With AM05, we obtain for LiCu2Ge (Fm-3m) an energy of formation of -0.16 eV per atom.

With MACE-MPA-0 (machine-learned potential), we obtain for TiSiC2 (P3m1) an energy of formation of -0.13 eV per atom.

With r2SCAN meta-GGA, we obtain for Cu3NbS4 (I-42m) an energy of formation of -0.68 eV per atom.

Calculations on ZrTa3C4 (Pm-3m) with DFT (PBE) yield an energy of formation of -0.74 eV per atom.